DFT results

## InGa3Se5 (112) [C2]
r2SCAN+rVV10 results
surface energy per unit area: 0.42 J/m²

## Ni11Fe2O14 (001) [Pmma]
DFT (r2SCAN) results
surface energy per unit area: 0.79 J/m²

## Ti6Ru7Al [R-3], (14-50) surface
DFT (r2SCAN) results
surface energy per unit area: 2.82 J/m²

## La16SmIr15O48 (11-1) [P-1]
DFT (r2SCAN) results
remark: may be polar
surface energy per unit area: 1.49 J/m²